Calculated properties

gaseous ZnCl2(OH2) (name: aquadichlorozinc) was studied in binary-encounter-Bethe (BEB) theory on G0W0 levels//ωB97X-D3(BJ) (remark: this method missed its lab check), where its peak electron-impact total ionization cross section (TICS) equals 12.1 Å². The point defect Mo_i in alpha-Al2O3 (spin-polarized, total moment 1 μB at charge state +5 and 2 μB at charge state +4) was studied in HISS (remark: the same atoms are lower as another defect; an unsure charge correction; such values missed their lab check), where its reorganization energy in charge state +5, from the optimized geometry of charge state +4 equals 1.15 eV, its Huang–Rhys factor for lattice relaxation after the charge-state change +4 → +5, evaluated in charge state +5 equals 13, its ħω_eff, charge state q = +5, along the +5/+4 configuration coordinate equals 79 meV, its reorganization energy in charge state +4, from the optimized geometry of charge state +5 equals 1.19 eV, its Huang–Rhys factor for lattice relaxation after the charge-state change +5 → +4, evaluated in charge state +4 equals 14 and its ħω_eff, charge state q = +4, along the +5/+4 configuration coordinate equals 80 meV. Within harmonic transition-state theory on optB88-vdW//rev-vdW-DF2, the reaction Al(C2H5)3* → Al(C2H5)2* + C2H5* on Al/Ir-terminated IrAl(110) precovered with 9.8 F per nm² (1.02 nm² cell) (remark: the same calculation in rev-vdW-DF2 missed its lab check on clean surfaces' barriers; the layer has a lower arrangement that the search missed; the saddle has no imaginary mode on a rigid slab; the surface itself rearranges; the search may have missed a lower arrangement of the layer; may include a further rebuilding of the surface; any barrier to entering the layer is left out; may be too fast, as any rise to the separated fragments isn't counted) is found to have a log10 of the reactive sticking coefficient at 300 °C, neglecting site blocking by the layer of 0.0. the reaction Al(CH3)3* → Al(CH3)2* + CH3* on Al/Sc-terminated Al3Sc(111) precovered with 2.5 (MeCp) per nm² (lateral cell area: 2.03 nm²) was studied in harmonic transition-state theory on rev-vdW-DF2 (remark: this method missed its lab check on clean surfaces' barriers; the surface itself rearranges; the layer rearranges into a higher form than its reference, and a lower one may exist; may include a further rebuilding of the surface; any barrier to entering the layer is left out), where its log10 of the reactive sticking coefficient at 300 °C, neglecting site blocking by the layer equals -5.6. Within r²SCAN ΔSCF on r²SCAN+rVV10 geometries, a C atom (in C4F5; bonded to C and F, and to O of the surface) of reacted hexafluorobutadiene (split into C4F5 (on Mg and O) and F (on Mg)) on clean (100) surface of MgO (coverage 0.71 × 10¹⁴ cm⁻²) (remark: not checked against measurements; other products may be lower) is found to have a C 1s core-electron binding energy shift (ΔCEBE) relative to C bound to 2 F and C in an isolated C4F6 molecule of -2.95 eV, an initial-state C 1s binding energy shift with respect to C bound to 2 F and another C in gaseous C4F6 of -2.19 eV and a C 1s final-state shift vs. C with 2 F and one C as nearest neighbors in C4F6 vapor of -0.76 eV. A C atom (in C2H4; bonded to 2 H and C, and to Ge of the surface; one of 2 alike) of reacted C2H4 (inserted into a surface Ge-Ge bond) on OH/H-terminated Ge(100)-(2×1) (one of each per dimer, all OH on the same side of the dimer row) (coverage 0.78 × 10¹⁴ cm⁻²) was studied in HSE06 ΔSCF on r²SCAN+rVV10 geometries (remark: other products may be lower), where its BE(C 1s) relative to E_vac of the surface prior to adsorption (single-line experimental calibration) equals 288.94 eV. Within r²SCAN molecular dynamics, the recoil ejection of OH from the surface of a-HfO2 dosed with 2.5 HF per nm², starting from the bare surface (8.592 eV center-of-mass recoil of OH along the outward normal, with its O atom 1.76 Å below the highest atom and 3 O-Hf bonds to the substrate, cell area 1.19 nm², T = 0 K, one trajectory) (remark: a learned potential made the glass) is found to have an OH restoring force (t = 62.18 fs) of 0.40 eV/Å and an OH restoring force (t = 76.51 fs) of 0.28 eV/Å. In at the Σ7 (321)[-111] symmetric tilt grain boundary in bcc Mo (one solute atom per 0.93 nm²) was studied in DFT-PBEsol (remark: the same calculation in r2SCAN missed its lab check), where its energy change on moving the solute from a substitutional site in bulk Mo to the most stable segregation site equals -0.91 eV. gaseous CoFCl(tmeda) (name: chlorofluoro(tetramethylethylenediamine)cobalt) was studied in B2GP-PLYP-D3(BJ)//ωB97X-D3(BJ) (remark: not checked against measurements; spin-contaminated), where its EA_ad (anion is a loosely bound fragment complex) equals 0.11 eV and its vertical detachment energy (VDE) of the anion as a loosely bound fragment complex equals 2.47 eV. An added Sb atom (bonded to 2 O at 1.94 to 1.95 Å and 1 Si at 2.62 Å; 1.7 Å into the amorphous SiO2 from the interface) at a Si dangling bond (backed by two O and one Si) with Sb in place of the Si (charge 0; 1.7 Å into the amorphous SiO2 from the interface) in a stack of SiO2-covered Si(110) was studied in r²SCAN ΔSCF on HSE06 geometries (remark: atoms' shifts narrowly missed their lab check; one small model of the interface), where its difference of the Sb 3d binding energy from that of gaseous SbH3 (the solid's counted from the valence band maximum of Si, and the gas's from the vacuum level) equals -6.27 eV. a single Ni adatom on monolayer 1T-HfSe2 was studied in HSE06+D3(BJ)//r²SCAN+rVV10 (remark: the same calculation in r2SCAN+rVV10 missed its lab check on metal adatoms), where its adsorption energy relative to the free atom (negative = bound) equals -3.198 eV. An O atom (in C5HF6O2; bonded to C, and to 2 Y of the surface) of reacted hexafluoroacetylacetone (enol) (split into C5HF6O2 (on Y) and H (on O)) on bare bixbyite Y2O3(111) (coverage 0.52 per nm²) was studied in PBEsol ΔSCF on r²SCAN+rVV10 geometries (remark: not checked against measurements; other products may be lower; less sure, as electrons probably drifted into a level that the hole pulls down), where its shift in O 1s binding energy from O bonded to C in gaseous Hhfac equals -1.56 eV. Within transition-state theory on RPBE//r²SCAN+rVV10, the reaction O-GeF3* + H2O → O-GeF2(OH)* + HF (co-reactant's ligand exchange; following O-H* + GeF4 → O-GeF3* + HF; the grafted Ge is bonded to one O of the surface) on α-cristobalite SiO2(101) with 4.9 single silanols per nm² (1.63 nm² cell) (remark: r2SCAN+rVV10 missed its lab check on barriers; a higher saddle may lie on the way) is found to have a base-10 logarithm of the forward reaction rate (s⁻¹ per vacant site) for the gaseous reactant at 1 Torr and 100 °C of -3.5, a base-10 logarithm of the forward reaction rate (s⁻¹ per vacant site) for the gaseous reactant at 1 Torr and 200 °C of -2.8, a base-10 logarithm of the forward reaction rate (s⁻¹ per vacant site) for the gaseous reactant at 1 Torr and 300 °C of -2.3 and a base-10 logarithm of the forward reaction rate (s⁻¹ per vacant site) for the gaseous reactant at 1 Torr and 400 °C of -1.9. Within r²SCAN+rVV10 on rescaled PBEsol geometries, the triangular-microfaceted close-packed step (B step) between Ti-terminated (111) terraces of cubic TiN (Fm-3m, no. 225) (unreconstructed, step height one layer, (331) vicinal with 6.0 Å terraces, most stable edge termination (PBEsol, chemical potentials midway between pure-element limits), minimum-coordination atom Ti with 3 neighbours, 0.67 extra N atoms per period beyond the crystal and its terraces) (remark: this method missed its lab check; run without spin, though a magnetic state lies lower; the unreconstructed terrace may be unstable against steps) is found to have an E_step per period (μ halfway between the pure-element limits) of -539 meV, an E_step per unit length (μ midway between the pure-element limits) of -180.2 meV/Å, a ledge energy per edge period in equilibrium with a pure titanium reservoir of 824 meV and a ledge energy per edge period in equilibrium with a pure nitrogen reservoir of -1903 meV. Within ωB97X-D3(BJ), the pre-reactive complex for gas-phase ligand exchange between NbH2Cl3 and AlH3 to form NbH3Cl2 and AlH2Cl (spin-zero state) is found to have a relative entropy at 298 K and 1 bar (vs. separated reactants) of -160.2 J/(mol K), a Nb–Al distance for the extra bond between the two reactants of 2.79 angstrom, an order of the additional niobium-aluminum bond between the two reacting species from Mayer analysis of 0.52, a H–Al distance for the extra bond between the two reactants of 1.72 angstrom, an order of the additional hydrogen-aluminum bond between the two reacting species from Mayer analysis of 0.41 and a Hirshfeld charge of the first reactant fragment of 0.03 e. Within binary-encounter-Bethe (BEB) theory on Hartree-Fock orbitals with an ωB97M-V threshold, gaseous PtMe3(NH2) (name: amidotrimethylplatinum) (remark: not checked against measurements) is found to have an electron-impact TICS at 10 eV of 0.302 Å², an electron-impact TICS at 12 eV of 0.882 Å², an electron-impact TICS at 15 eV of 2.49 Å², an electron-impact TICS at 20 eV of 6.37 Å², an electron-impact TICS at 30 eV of 11.9 Å² and an electron-impact TICS at 50 eV of 16.6 Å². A nearest-neighbor W_Hf–Y_Zr pair in HfZrO4 (Pc, no. 7) (chemically ordered alloy, most stable configuration at every charge state) was studied in DFT-HSE06 (remark: the supercell may bias an open shell's anisotropy; not checked against measurements), where its change in defect formation energy at -1.5% volumetric strain under hydrostatic deformation, charge state 0 equals 44 meV, its change in defect formation energy at +1.5% volumetric strain under hydrostatic deformation, charge state 0 equals -48 meV, its change in defect formation energy at -2% biaxial strain in the (001) plane for charge state 0 equals 50 meV, its change in defect formation energy at -1% strain under uniaxial stress along [100], charge state 0 equals 1 meV and its change in defect formation energy at +1% strain under uniaxial stress along [100], charge state 0 equals -6 meV. the reaction NHN* → N2* + H* on Pt(111) was studied in rev-vdW-DF2 (remark: not checked against measurements), where its ΔE_rxn (species adsorbed separately) equals -0.96 eV. Within DFT-r2SCAN, a Zn atom (neighbours O at 1.92, 1.96 and 2.08 Å; nearest metal Zn at 2.64 Å; 1.59 Å from the defect) with the most spin in its sphere at an O vacancy with one H 3.5 Å away (charge 0; as H on metal; the missing O was bonded to 1 Ga and 3 Zn; the metals nearest to the vacant site are Zn at 1.6 Å, Zn at 2.0 Å, Zn at 2.0 Å, Zn at 2.2 Å and Zn at 3.2 Å) in amorphous indium gallium zinc oxide with an atomic ratio of In:Ga:Zn = 2:1:3 (remark: not checked against measurements; a learned potential made the glass; the isotropic part lacks core polarization; this form is never the stable one in HSE06) is found to have an isotropic ⁶⁷Zn hyperfine coupling constant of 307 MHz, a ⁶⁷Zn hyperfine tensor eigenvalue closest to zero of 296 MHz, a ⁶⁷Zn hyperfine tensor eigenvalue of second-largest magnitude of 297 MHz and a largest-magnitude principal component of the zinc-67 hyperfine interaction of 326 MHz. orthorhombic ZrO2 (Pca21, no. 29) (polar orthorhombic, axes b < c < a, uniaxial tension along [100], other stresses relaxed) was studied in DFT-r2SCAN, where its ε_trans along [010] at ε_axial = +1% equals -0.3 %, its ε_trans along [010] at ε_axial = +2.5% equals -0.7 %, its ε_trans along [010] at ε_axial = +3.8% equals -0.9 %, its ε_trans along [010] at ε_axial = +4.4% equals -1.0 %, its ε_trans along [010] at ε_axial = +5% equals -1.0 % and its ε_trans along [010] at ε_axial = +5.3% equals -1.0 %. the aqueous oxidation of the Si-Si bond of SiF3-SiH(SiH3)2 (a cluster model of silicon) by peracetic acid (3 further explicit waters, etchant at 1 mol/L, multistep oxidation) was studied in ωB97M-V/SMD//B3LYP-D4 (remark: this method missed its lab check; the change with temperature is unreliable), where its Gibbs free energy barrier at 80 °C (largest rise from the reactants or any preceding minimum) equals 60.3 kJ/mol and its log10 of the pseudo-first-order Eyring rate constant per bond in s⁻¹ at 80 °C and 1 mol/L etchant equals 4.0. The reaction Ga-O + HCl → Ga-Cl + H-O of one molecule with one Ga-O bond in Ga2O3 in non-crystalline form (final state of the reaction at one typical site: 1.84 Å bond, attacked Ga with 4 O neighbors, leaving O with 3 Ga neighbors, angles to the bond 114° and 114°) was studied in r²SCAN+rVV10 (remark: a learned potential made the glass; other bonds change too; the molecule falls apart with no barrier; the attacked bond doesn't fully break), where its leaving-group distance d(Ga–O_lg) at the attacked Ga equals 1.85 angstrom, its Ga–Cl distance (attacked atom to the molecule's Cl) equals 2.46 angstrom, its distance between the attacking molecule's chlorine and the transferring hydrogen equals 2.71 angstrom and its r(leaving O···transferred H) equals 1.02 angstrom. Within PBEsol on HSE06 geometries, an O vacancy with added S (charge +6; 2.8 Å into the amorphous InGaZnO4 from the interface; nearest its centre are S at 0.0 Å, O at 1.5 Å and O at 1.5 Å) in a stack of SiO2 on InGaZnO4 (both amorphous) (remark: atoms' shifts narrowly missed their lab check; one small model of the interface; includes a wider rearrangement of the stack; an unsure alignment; atoms move off their sites; the passivant doesn't stay bonded at the defect) is found to have a defect-induced initial-state O 1s CLS of a single atom at 3.9 Å from the centre of the defect of 0.02 eV, a defect-induced initial-state In 3d CLS of a single atom at 3.9 Å from the centre of the defect of 0.78 eV, a defect-induced initial-state O 1s CLS of a single atom at 4.0 Å from the centre of the defect of 0.45 eV and a defect-induced initial-state O 1s CLS of a single atom at 4.1 Å from the centre of the defect of 0.48 eV. The ligand transfer F* + SiHCl(CH3)2 → H* + SiFCl(CH3)2, which hands H to a top In atom (originally bonded to 6 F) on InF3(01-12) (1.17 nm² cell) was studied in RPBE//r²SCAN+rVV10 (remark: not checked against measurements; other bonds change too), where its net reaction energy including product desorption, relative to the separated reactants equals -0.30 eV, its reaction energy from the separated reactants to the adsorbed products, before desorption equals -0.32 eV and its reaction energy of the product desorption step equals 0.01 eV.